Calculated properties

formula, symmetry, case, functional, result
tetragonal CoOs₂Ir₅, P4/nmm, -, r2SCAN meta-GGA, heat of formation 0.0 eV/atom
K2Fe3CuAs4, Ima2, -, r²SCAN+rVV10, magnetic moment 0.0 μB/atom
YMgCo2Ni2, Imm2, "double counting: fixed, kelvin: 600", "PBEsol+DMFT at 600 K with a fixed double counting, paramagnetic", paramagnetic DMFT band gap 0.0 eV; m*/m_band (DMFT) 1.9; γ per formula unit (DMFT) 38.3 mJ/(mol K²); largest long-lived local moment of the paramagnet along a single axis from dynamical mean-field theory 0.6 μB; largest DMFT instantaneous local moment m_inst along the spin quantisation axis 1.53 μB
tetragonal BaPd₂Sb₂, P4/nmm, -, r²SCAN+rVV10, heat of formation -0.9 eV/atom
hexagonal Mn₂SnBi, P-6m2, -, r2SCAN meta-GGA, magnetic moment 1.8 μB/atom
orthorhombic Rb₂CrBr₄, Cmce, -, "r²SCAN+rVV10 fit to orders, Monte Carlo", Curie temperature from energy mapping 265 K
tetragonal Ti₂NbRu, P4/mmm, -, r2SCAN meta-GGA, calculated energy gap 0.0 eV
MoClF2, P42/mnm, -, r²SCAN+U, largest local moment 1.74 μB; spontaneous magnetization 0.00 T; E(lowest non-FM order) − E(FM) -25 meV per magnetic atom